Relaxed structures from a DFT study of CH3 adsorbed on Ru(0001) precovered with 1.3 dmbd per nm²

They can include metastable forms and reference structures, such as a clean host or a free molecule. Learned potentials proposed many of the starting structures, and made any amorphous part.

A slab (C13H23Ru100), relaxed in rev-vdW-DF2 with the first 50 atoms held:
136
Lattice="13.5531 0 0 -6.7765 11.7373 0 0 0 25" pbc="T T F"
Ru 0 1.565 6
Ru 2.711 1.565 6
Ru 5.421 1.565 6
Ru 8.132 1.565 6
Ru 10.842 1.565 6
Ru -1.355 3.912 6
Ru 1.355 3.912 6
Ru 4.066 3.912 6
Ru 6.777 3.912 6
Ru 9.487 3.912 6
Ru -2.711 6.26 6
Ru 0 6.26 6
Ru 2.711 6.26 6
Ru 5.421 6.26 6
Ru 8.132 6.26 6
Ru -4.066 8.607 6
Ru -1.355 8.607 6
Ru 1.355 8.607 6
Ru 4.066 8.607 6
Ru 6.776 8.607 6
Ru -5.421 10.955 6
Ru -2.711 10.955 6
Ru 0 10.955 6
Ru 2.711 10.955 6
Ru 5.421 10.955 6
Ru 1.355 0.782 8.138
Ru 4.066 0.782 8.138
Ru 6.777 0.782 8.138
Ru 9.487 0.782 8.138
Ru 12.198 0.782 8.138
Ru 0 3.13 8.138
Ru 2.711 3.13 8.138
Ru 5.421 3.13 8.138
Ru 8.132 3.13 8.138
Ru 10.843 3.13 8.138
Ru -1.355 5.477 8.138
Ru 1.355 5.477 8.138
Ru 4.066 5.477 8.138
Ru 6.777 5.477 8.138
Ru 9.487 5.477 8.138
Ru -2.711 7.825 8.138
Ru 0 7.825 8.138
Ru 2.711 7.825 8.138
Ru 5.421 7.825 8.138
Ru 8.132 7.825 8.138
Ru -4.066 10.172 8.138
Ru -1.355 10.172 8.138
Ru 1.355 10.172 8.138
Ru 4.066 10.172 8.138
Ru 6.777 10.172 8.138
Ru 9.485 3.908 10.234
Ru 2.705 6.266 10.248
Ru 0.011 1.557 10.28
Ru 2.704 1.56 10.268
Ru 5.421 1.564 10.274
Ru 8.129 1.553 10.274
Ru 10.842 1.568 10.284
Ru -1.359 3.91 10.28
Ru 1.346 3.92 10.271
Ru 4.077 3.927 10.272
Ru 6.778 3.916 10.29
Ru -2.715 6.259 10.274
Ru 0.004 6.259 10.278
Ru 5.417 6.261 10.256
Ru 8.141 6.251 10.281
Ru -4.056 8.609 10.281
Ru -1.354 8.609 10.283
Ru 1.357 8.611 10.272
Ru 4.06 8.611 10.286
Ru 6.771 8.613 10.273
Ru -5.415 10.959 10.259
Ru -2.715 10.962 10.273
Ru -0.004 10.962 10.274
Ru 2.715 10.956 10.27
Ru 5.42 10.959 10.269
Ru 9.49 0.738 12.336
Ru 6.816 0.761 12.331
Ru 12.179 0.785 12.329
Ru -0.03 3.15 12.322
Ru 5.426 3.147 12.341
Ru 2.731 3.15 12.323
Ru -1.324 5.492 12.335
Ru -2.676 7.832 12.332
Ru -0.038 7.845 12.332
Ru 5.431 7.864 12.328
Ru 8.118 7.861 12.343
Ru -4.058 10.142 12.331
Ru -1.332 10.154 12.332
Ru 1.35 10.181 12.335
Ru 4.075 10.178 12.336
Ru 6.737 10.193 12.316
Ru 1.327 0.783 12.439
Ru 4.067 0.807 12.413
Ru 8.121 3.092 12.352
Ru 10.878 3.126 12.357
Ru 1.357 5.485 12.377
Ru 4.044 5.504 12.357
Ru 9.515 5.46 12.428
Ru 2.7 7.829 12.375
Ru 6.798 5.497 12.455
C 2.692 6.283 14.049
C 3.918 2.26 14.129
C 9.329 3.989 14.083
H 8.473 3.216 14.228
C 7.043 6.927 14.154
H 3.026 2.948 14.305
H 7.896 7.7 14.253
C 8.946 5.336 14.498
C 7.459 5.581 14.523
H 1.802 5.757 14.49
H 3.601 5.763 14.463
H 2.693 7.316 14.493
C 2.374 0.319 14.618
C 3.732 0.871 14.554
C 1.189 1.117 14.606
H 4.815 2.757 14.553
H 10.242 3.554 14.551
H -3.884 9.904 14.604
H 6.151 7.345 14.656
H 1.249 2.185 14.834
H 0.286 0.643 15.001
H -5.574 10.294 15.079
C -4.534 10.642 15.135
H 5.789 0.702 15.191
H -1.87 10.909 15.268
C 4.809 0.256 15.421
H -2.693 5.821 15.391
H -3.866 7.149 15.449
H 6.806 3.755 15.518
H 5.586 5.052 15.489
C 9.795 6.056 15.525
C 6.663 4.845 15.582
H -4.208 10.6 16.192
H 4.589 0.434 16.492
H 9.496 5.757 16.549
H 6.987 5.166 16.59

A slab (C13H23Ru100), relaxed in rev-vdW-DF2 with the first 50 atoms held:
136
Lattice="13.5531 0 0 -6.7765 11.7373 0 0 0 25" pbc="T T F"
Ru 0 1.565 6
Ru 2.711 1.565 6
Ru 5.421 1.565 6
Ru 8.132 1.565 6
Ru 10.842 1.565 6
Ru -1.355 3.912 6
Ru 1.355 3.912 6
Ru 4.066 3.912 6
Ru 6.777 3.912 6
Ru 9.487 3.912 6
Ru -2.711 6.26 6
Ru 0 6.26 6
Ru 2.711 6.26 6
Ru 5.421 6.26 6
Ru 8.132 6.26 6
Ru -4.066 8.607 6
Ru -1.355 8.607 6
Ru 1.355 8.607 6
Ru 4.066 8.607 6
Ru 6.776 8.607 6
Ru -5.421 10.955 6
Ru -2.711 10.955 6
Ru 0 10.955 6
Ru 2.711 10.955 6
Ru 5.421 10.955 6
Ru 1.355 0.782 8.138
Ru 4.066 0.782 8.138
Ru 6.777 0.782 8.138
Ru 9.487 0.782 8.138
Ru 12.198 0.782 8.138
Ru 0 3.13 8.138
Ru 2.711 3.13 8.138
Ru 5.421 3.13 8.138
Ru 8.132 3.13 8.138
Ru 10.843 3.13 8.138
Ru -1.355 5.477 8.138
Ru 1.355 5.477 8.138
Ru 4.066 5.477 8.138
Ru 6.777 5.477 8.138
Ru 9.487 5.477 8.138
Ru -2.711 7.825 8.138
Ru 0 7.825 8.138
Ru 2.711 7.825 8.138
Ru 5.421 7.825 8.138
Ru 8.132 7.825 8.138
Ru -4.066 10.172 8.138
Ru -1.355 10.172 8.138
Ru 1.355 10.172 8.138
Ru 4.066 10.172 8.138
Ru 6.777 10.172 8.138
Ru -0.002 6.258 10.234
Ru -4.069 8.608 10.247
Ru 5.423 10.956 10.246
Ru 0.001 1.564 10.277
Ru 2.711 1.57 10.267
Ru 5.427 1.568 10.257
Ru 8.127 1.574 10.272
Ru 10.84 1.571 10.273
Ru -1.359 3.903 10.269
Ru 1.357 3.916 10.284
Ru 4.078 3.904 10.277
Ru 6.77 3.91 10.266
Ru 9.486 3.913 10.275
Ru -2.71 6.267 10.293
Ru 2.708 6.261 10.287
Ru 5.415 6.268 10.267
Ru 8.142 6.276 10.276
Ru -1.347 8.598 10.281
Ru 1.349 8.607 10.267
Ru 4.069 8.614 10.282
Ru 6.776 8.614 10.274
Ru -5.426 10.953 10.289
Ru -2.716 10.961 10.274
Ru 0.012 10.955 10.283
Ru 2.713 10.954 10.286
Ru 6.788 0.747 12.332
Ru 1.397 0.805 12.333
Ru 4.031 0.801 12.318
Ru 9.474 0.78 12.325
Ru 0.004 3.09 12.331
Ru 2.687 3.136 12.331
Ru 10.886 3.112 12.327
Ru -1.362 5.441 12.35
Ru 4.039 5.5 12.325
Ru 6.801 5.539 12.338
Ru 9.484 5.496 12.349
Ru 2.745 7.84 12.335
Ru 5.424 7.794 12.331
Ru 8.12 7.859 12.329
Ru -4.082 10.194 12.335
Ru -1.368 10.213 12.342
Ru 1.387 10.182 12.332
Ru 12.191 0.795 12.381
Ru 5.395 3.132 12.429
Ru 8.133 3.151 12.406
Ru 1.388 5.472 12.352
Ru 0.03 7.809 12.435
Ru 4.054 10.175 12.383
Ru 6.779 10.165 12.381
Ru -2.699 7.847 12.457
C 5.425 10.962 14.024
C 7.999 4.626 14.124
C -0.17 6.342 14.092
H -1.028 5.57 14.228
C -2.451 9.284 14.15
H -1.596 10.055 14.25
H 7.121 5.323 14.325
H 12.209 0.26 14.468
C 7.815 3.232 14.544
H 8.906 5.112 14.543
C -0.556 7.689 14.503
C -2.042 7.939 14.522
H 4.528 10.441 14.464
H 6.327 10.439 14.454
H 6.967 0.533 14.65
C 6.456 2.686 14.622
C 5.271 3.484 14.596
H 0.739 5.907 14.564
H -3.346 9.703 14.646
H 5.331 4.554 14.811
H 4.368 3.014 14.995
H 5.277 0.935 15.106
C 6.318 1.28 15.164
H 8.989 1.527 15.246
H 9.877 3.057 15.159
C 8.899 2.613 15.4
H 1.357 8.168 15.402
H 0.19 9.504 15.444
H -2.705 6.12 15.522
H -3.931 7.413 15.451
C 0.292 8.411 15.53
C -2.856 7.209 15.572
H 6.633 1.263 16.225
H 8.693 2.79 16.474
H -2.556 7.543 16.584
H -0.014 8.121 16.553

A slab (C13H23Ru100), relaxed in rev-vdW-DF2 with the first 50 atoms held:
136
Lattice="13.5531 0 0 -6.7765 11.7373 0 0 0 25" pbc="T T F"
Ru 0 1.565 6
Ru 2.711 1.565 6
Ru 5.421 1.565 6
Ru 8.132 1.565 6
Ru 10.842 1.565 6
Ru -1.355 3.912 6
Ru 1.355 3.912 6
Ru 4.066 3.912 6
Ru 6.777 3.912 6
Ru 9.487 3.912 6
Ru -2.711 6.26 6
Ru 0 6.26 6
Ru 2.711 6.26 6
Ru 5.421 6.26 6
Ru 8.132 6.26 6
Ru -4.066 8.607 6
Ru -1.355 8.607 6
Ru 1.355 8.607 6
Ru 4.066 8.607 6
Ru 6.776 8.607 6
Ru -5.421 10.955 6
Ru -2.711 10.955 6
Ru 0 10.955 6
Ru 2.711 10.955 6
Ru 5.421 10.955 6
Ru 1.355 0.782 8.138
Ru 4.066 0.782 8.138
Ru 6.777 0.782 8.138
Ru 9.487 0.782 8.138
Ru 12.198 0.782 8.138
Ru 0 3.13 8.138
Ru 2.711 3.13 8.138
Ru 5.421 3.13 8.138
Ru 8.132 3.13 8.138
Ru 10.843 3.13 8.138
Ru -1.355 5.477 8.138
Ru 1.355 5.477 8.138
Ru 4.066 5.477 8.138
Ru 6.777 5.477 8.138
Ru 9.487 5.477 8.138
Ru -2.711 7.825 8.138
Ru 0 7.825 8.138
Ru 2.711 7.825 8.138
Ru 5.421 7.825 8.138
Ru 8.132 7.825 8.138
Ru -4.066 10.172 8.138
Ru -1.355 10.172 8.138
Ru 1.355 10.172 8.138
Ru 4.066 10.172 8.138
Ru 6.777 10.172 8.138
Ru 9.488 3.911 10.235
Ru 0.01 1.553 10.281
Ru 2.701 1.565 10.266
Ru 5.42 1.565 10.274
Ru 8.126 1.552 10.272
Ru 10.846 1.568 10.28
Ru -1.368 3.911 10.279
Ru 1.354 3.917 10.271
Ru 4.073 3.932 10.272
Ru 6.776 3.918 10.287
Ru -2.724 6.267 10.275
Ru 0.007 6.267 10.276
Ru 2.713 6.267 10.265
Ru 5.413 6.261 10.254
Ru 8.139 6.252 10.281
Ru -4.054 8.609 10.286
Ru -1.355 8.606 10.283
Ru 1.356 8.606 10.272
Ru 4.058 8.611 10.285
Ru 6.77 8.617 10.272
Ru -5.414 10.958 10.262
Ru -2.716 10.962 10.272
Ru -0.004 10.964 10.27
Ru 2.716 10.955 10.273
Ru 5.42 10.961 10.271
Ru 9.494 0.746 12.334
Ru 6.82 0.763 12.329
Ru 12.173 0.785 12.333
Ru 8.125 3.097 12.347
Ru 10.837 3.108 12.345
Ru -0.027 3.162 12.337
Ru 2.757 3.171 12.336
Ru 5.415 3.152 12.347
Ru 4.05 5.51 12.333
Ru -2.682 7.841 12.333
Ru 2.707 7.83 12.338
Ru 5.399 7.848 12.341
Ru -0.005 7.87 12.337
Ru 8.114 7.866 12.341
Ru -4.056 10.14 12.341
Ru -1.33 10.148 12.328
Ru 1.353 10.175 12.336
Ru 4.072 10.176 12.341
Ru 6.74 10.198 12.318
Ru 1.326 0.788 12.425
Ru 4.074 0.799 12.404
Ru -1.31 5.492 12.351
Ru 1.35 5.47 12.362
Ru 6.782 5.496 12.445
Ru 9.5 5.466 12.445
C 3.973 2.274 14.131
C 9.295 4.023 14.109
C -0.002 4.723 14.064
C 6.994 6.949 14.133
H 8.446 3.244 14.237
H 7.846 7.721 14.245
H 3.081 2.94 14.351
C 3.847 0.87 14.546
H 4.872 2.785 14.539
H -0.059 3.692 14.495
H 0.913 5.21 14.497
H -0.871 5.285 14.494
C 8.892 5.367 14.512
C 7.404 5.605 14.516
C 2.519 0.267 14.619
C 1.307 1.028 14.601
H 10.203 3.594 14.586
H 6.093 7.367 14.622
H -3.706 9.857 14.572
H 1.361 2.085 14.871
H 0.424 0.526 15.008
H 5.928 0.753 15.112
H -5.385 10.223 15.111
C -4.349 10.584 15.127
H -1.689 10.937 15.218
C 4.967 0.282 15.375
H 5.511 5.068 15.429
H 6.753 3.791 15.529
H -2.779 5.858 15.48
H -3.944 7.193 15.458
C 6.587 4.878 15.565
C 9.705 6.101 15.559
H -3.98 10.54 16.17
H 4.782 0.455 16.454
H 6.872 5.226 16.576
H 9.362 5.823 16.574

A slab (C13H23Ru100), relaxed in rev-vdW-DF2 with the first 50 atoms held:
136
Lattice="13.5531 0 0 -6.7765 11.7373 0 0 0 25" pbc="T T F"
Ru 0 1.565 6
Ru 2.711 1.565 6
Ru 5.421 1.565 6
Ru 8.132 1.565 6
Ru 10.842 1.565 6
Ru -1.355 3.912 6
Ru 1.355 3.912 6
Ru 4.066 3.912 6
Ru 6.777 3.912 6
Ru 9.487 3.912 6
Ru -2.711 6.26 6
Ru 0 6.26 6
Ru 2.711 6.26 6
Ru 5.421 6.26 6
Ru 8.132 6.26 6
Ru -4.066 8.607 6
Ru -1.355 8.607 6
Ru 1.355 8.607 6
Ru 4.066 8.607 6
Ru 6.776 8.607 6
Ru -5.421 10.955 6
Ru -2.711 10.955 6
Ru 0 10.955 6
Ru 2.711 10.955 6
Ru 5.421 10.955 6
Ru 1.355 0.782 8.138
Ru 4.066 0.782 8.138
Ru 6.777 0.782 8.138
Ru 9.487 0.782 8.138
Ru 12.198 0.782 8.138
Ru 0 3.13 8.138
Ru 2.711 3.13 8.138
Ru 5.421 3.13 8.138
Ru 8.132 3.13 8.138
Ru 10.843 3.13 8.138
Ru -1.355 5.477 8.138
Ru 1.355 5.477 8.138
Ru 4.066 5.477 8.138
Ru 6.777 5.477 8.138
Ru 9.487 5.477 8.138
Ru -2.711 7.825 8.138
Ru 0 7.825 8.138
Ru 2.711 7.825 8.138
Ru 5.421 7.825 8.138
Ru 8.132 7.825 8.138
Ru -4.066 10.172 8.138
Ru -1.355 10.172 8.138
Ru 1.355 10.172 8.138
Ru 4.066 10.172 8.138
Ru 6.777 10.172 8.138
Ru 2.71 1.569 10.244
Ru 4.061 8.601 10.23
Ru -0.001 1.558 10.28
Ru 5.419 1.562 10.278
Ru 8.126 1.566 10.278
Ru 10.842 1.566 10.289
Ru -1.352 3.909 10.273
Ru 1.361 3.913 10.272
Ru 4.064 3.911 10.273
Ru 6.782 3.921 10.267
Ru 9.489 3.919 10.265
Ru 2.705 6.245 10.266
Ru -2.714 6.269 10.268
Ru 0.006 6.264 10.275
Ru 5.423 6.26 10.284
Ru 8.136 6.259 10.266
Ru -4.068 8.605 10.261
Ru -1.367 8.603 10.277
Ru 1.36 8.617 10.291
Ru 6.769 8.61 10.29
Ru -5.419 10.961 10.277
Ru -2.712 10.956 10.277
Ru 0.006 10.951 10.282
Ru 2.72 10.956 10.268
Ru 5.413 10.952 10.272
Ru 6.753 0.809 12.326
Ru 9.483 0.819 12.331
Ru 12.212 0.799 12.33
Ru 0.003 3.119 12.326
Ru 8.093 3.116 12.326
Ru 5.467 3.151 12.331
Ru -1.311 5.441 12.342
Ru 4.079 5.439 12.33
Ru 1.36 5.471 12.329
Ru 6.747 5.478 12.33
Ru 0.018 7.813 12.317
Ru 2.704 7.778 12.341
Ru 8.101 7.849 12.329
Ru -4.072 10.164 12.32
Ru -1.376 10.202 12.323
Ru 6.8 10.198 12.325
Ru 1.352 0.773 12.385
Ru 4.071 0.779 12.381
Ru 2.708 3.141 12.381
Ru 10.86 3.102 12.355
Ru 9.503 5.472 12.408
Ru 5.44 7.817 12.351
Ru -2.695 7.854 12.45
Ru 4.068 10.176 12.421
Ru 1.315 10.193 12.463
C 2.72 1.58 14.025
C -2.704 4.856 14.112
C 3.857 8.696 14.088
H -1.654 5.261 14.304
H 2.992 7.952 14.258
H 1.821 1.062 14.466
H 3.622 1.062 14.46
H 2.722 2.619 14.461
H 10.818 3.825 14.533
C 9.751 5.721 14.545
H 4.764 8.227 14.53
C 3.593 10.063 14.537
C -3.586 7.174 14.619
C -2.294 7.788 14.609
C 1.045 9.69 14.584
C 2.194 10.549 14.591
H 9.43 0.967 14.696
H 7.85 7.81 14.656
H -1.406 7.189 14.833
H 1.155 8.62 14.79
H -2.247 8.802 15.018
H 0.126 10.119 14.994
H 7.737 0.533 15.068
H -4.516 9.072 15.105
C 8.779 0.198 15.169
H 8.567 4.032 15.184
C 8.822 7.997 15.168
H 11.455 0.047 15.335
H 7.693 5.568 15.267
H 5.61 10.281 15.276
C 8.678 5.103 15.416
C 4.609 10.695 15.467
H 9.043 0.196 16.245
H 8.654 7.733 16.23
H 8.947 5.2 16.486
H 4.342 10.493 16.523
